PBEsol predicts that tetragonal Bi2CsMg4Sb [P4/mmm] (remark: doubtful) has a relative permittivity εr (electronic contribution, averaged over directions) of 10.53 and an isotropically averaged refractive index n(λ → ∞) of 3.244.
PBEsol gives monoclinic lithium lead sulfide (Li2Pb2S3) [C2/m] (remark: doubtful) a relative permittivity εr (electronic contribution, averaged over directions) of 8.750 and an isotropically averaged refractive index n(λ → ∞) of 2.958.
r2SCAN predicts that monoclinic AlLaSSe [Pm] has a relative permittivity εr (electronic contribution, averaged over directions) of 11.10 and an isotropically averaged refractive index n(λ → ∞) of 3.331.
PBEsol gives monoclinic actinium aluminum indium telluride (Ac2AlInTe4) [Pm] (remark: doubtful) a relative permittivity εr (electronic contribution, averaged over directions) of 14.99 and an isotropically averaged refractive index n(λ → ∞) of 3.871.
r2SCAN+D3(BJ) gives CdZn5S4Se2 [P3m1] a relative permittivity εr (electronic contribution, averaged over directions) of 5.765 and an isotropically averaged refractive index n(λ → ∞) of 2.401.
r2SCAN+D3(BJ)-ATM gives monoclinic MgO12Si4Zn3 [C2] a relative permittivity εr (electronic contribution, averaged over directions) of 2.498 and an isotropically averaged refractive index n(λ → ∞) of 1.581.
PBEsol predicts that rhombohedral Ca3F2N2Sr [R-3m] has a relative permittivity εr (electronic contribution, averaged over directions) of 4.522, an isotropically averaged refractive index n(λ → ∞) of 2.127 and a birefringence n∥ − n⊥ relative to the optic axis of -0.001.
r2SCAN predicts that orthorhombic AsBaCs2SbSr [Pmm2] has a relative permittivity εr (electronic contribution, averaged over directions) of 5.689 and an isotropically averaged refractive index n(λ → ∞) of 2.385.
r2SCAN+D3(BJ)-ATM gives monoclinic AlNbO4 [C2/m] ((001)-plane biaxial strain: +2%) a relative permittivity εr (electronic contribution, averaged over directions) of 3.920 and an isotropically averaged refractive index n(λ → ∞) of 1.980.
r2SCAN+D3(BJ)-ATM predicts that InGaN2 [P2/m] (remark: doubtful) has a relative permittivity εr (electronic contribution, averaged over directions) of 8.384 and an isotropically averaged refractive index n(λ → ∞) of 2.896.
PBEsol gives rhombohedral potassium lithium antimonide (KLi2Sb) [R-3m] (remark: doubtful) a relative permittivity εr (electronic contribution, averaged over directions) of 7.008, a Tr(κL)/3 at 300 K of 1.584 W/(m·K), a lattice thermal conductivity perpendicular to the c axis at 300 K of 2.069 W/(m·K), a κL along the c axis at 300 K of 0.616 W/(m·K), an average κL at 300 K (isotopically pure) of 1.622 W/(m·K) and an isotropically averaged refractive index n(λ → ∞) of 2.647.
r2SCAN gives MgTe [F-43m] a relative permittivity εr (electronic contribution, averaged over directions) of 4.957, an isotropically averaged refractive index n(λ → ∞) of 2.226 and a birefringence n∥ − n⊥ relative to the optic axis of 0.000.
PBEsol predicts that orthorhombic Cs2K2Li3NaTe4 [Fmm2] has a relative permittivity εr (electronic contribution, averaged over directions) of 4.614 and an isotropically averaged refractive index n(λ → ∞) of 2.148.
r2SCAN predicts that Ca4Ga6O13 [I-43m] has a relative permittivity εr (electronic contribution, averaged over directions) of 2.887, an isotropically averaged refractive index n(λ → ∞) of 1.699 and a birefringence n∥ − n⊥ relative to the optic axis of 0.000.
PBEsol gives Cs2PbBr3I [I4mm] a relative permittivity εr (electronic contribution, averaged over directions) of 3.909 and an isotropically averaged refractive index n(λ → ∞) of 1.977.
r2SCAN gives tetragonal BrF4Li [I-4] a relative permittivity εr (electronic contribution, averaged over directions) of 2.287, an isotropically averaged refractive index n(λ → ∞) of 1.512 and a birefringence n∥ − n⊥ relative to the optic axis of -0.270.
PBEsol predicts that trigonal BaBr6CsSb [P312] has a relative permittivity εr (electronic contribution, averaged over directions) of 3.191, an isotropically averaged refractive index n(λ → ∞) of 1.786 and a birefringence n∥ − n⊥ relative to the optic axis of -0.116.
HLE16 predicts that orthorhombic magnesium zinc selenide (MgZn2Se3) [Cmc21] has a relative permittivity εr (electronic contribution, averaged over directions) of 4.540 and an isotropically averaged refractive index n(λ → ∞) of 2.131.
r2SCAN predicts that orthorhombic cesium silver fluoride (Cs3AgF4) [Immm] has a relative permittivity εr (electronic contribution, averaged over directions) of 2.470 and an isotropically averaged refractive index n(λ → ∞) of 1.572.
r2SCAN predicts that trigonal LuNaPoTe [P3m1] (superlattice period 3 + 3) has a relative permittivity εr (electronic contribution, averaged over directions) of 7.143 and an isotropically averaged refractive index n(λ → ∞) of 2.673.
r2SCAN predicts that rock-salt CaO [Fm-3m] (at 4 GPa) has a relative permittivity εr (electronic contribution, averaged over directions) of 3.538, an isotropically averaged refractive index n(λ → ∞) of 1.881 and a birefringence n∥ − n⊥ relative to the optic axis of 0.000. When CaO (lime, cubic, Fm-3m) at ambient pressure is measured, the refractive index is 1.837 (at 589 nm). When CaO (rocksalt, Fm-3m) at ambient pressure is measured, the electronic permittivity is 3.33.
LDA gives cubic SeZn (remark: doubtful) a relative permittivity εr (electronic contribution, averaged over directions) of 7.510 and an isotropically averaged refractive index n(λ → ∞) of 2.740. Experimentally, SeZn (F-43m) has an electronic permittivity of 5.7 and a refractive index of 2.4 (infrared).
EV93 gives rhombohedral AsN6Sb [R3] ([11-20] axis strained uniaxially by +1.5%) (remark: doubtful) a relative permittivity εr (electronic contribution, averaged over directions) of 9.218 and an isotropically averaged refractive index n(λ → ∞) of 3.036.
PBEsol gives tetragonal magnesium selenide (MgSe) [P42/mnm] a relative permittivity εr (electronic contribution, averaged over directions) of 4.548, an isotropically averaged refractive index n(λ → ∞) of 2.133 and a birefringence n∥ − n⊥ relative to the optic axis of -0.004. In experiments on MgSe (rock salt, Fm-3m), the refractive index is 2.44 (at 589 nm). In experiments on MgSe (rock-salt, Fm-3m), the electronic permittivity is 5.95.
r2SCAN+D3(BJ) predicts that Fr4CuBr3 [Cmmm] has a relative permittivity εr (electronic contribution, averaged over directions) of 3.018 and an isotropically averaged refractive index n(λ → ∞) of 1.737.
LDA predicts that trigonal rubidium lead iridium hydride (RbPbIrH6) [P3m1] has a relative permittivity εr (electronic contribution, averaged over directions) of 5.347, an isotropically averaged refractive index n(λ → ∞) of 2.312 and a birefringence n∥ − n⊥ relative to the optic axis of -0.574.
SG4 gives monoclinic AlLuO7Si2 [C2] a relative permittivity εr (electronic contribution, averaged over directions) of 3.283 and an isotropically averaged refractive index n(λ → ∞) of 1.812.
r2SCAN gives monoclinic AgCu2FrSeTe [Cm] (superlattice period 1 + 1) a relative permittivity εr (electronic contribution, averaged over directions) of 4.999 and an isotropically averaged refractive index n(λ → ∞) of 2.236.
r2SCAN gives monoclinic magnesium scandium niobium oxide (Mg2ScNbO6) [C2/m] a relative permittivity εr (electronic contribution, averaged over directions) of 4.465 and an isotropically averaged refractive index n(λ → ∞) of 2.113.
PBEsol predicts that monoclinic Cl2I4K2Sn [C2/m] (remark: doubtful) has a relative permittivity εr (electronic contribution, averaged over directions) of 4.253 and an isotropically averaged refractive index n(λ → ∞) of 2.062.
PBEsol gives orthorhombic AsMgSbSr2 [Cmc21] (remark: doubtful) a relative permittivity εr (electronic contribution, averaged over directions) of 9.619 and an isotropically averaged refractive index n(λ → ∞) of 3.102.
r2SCAN predicts that K2SCl4Br2 [I4/m] has a relative permittivity εr (electronic contribution, averaged over directions) of 3.831 and an isotropically averaged refractive index n(λ → ∞) of 1.957.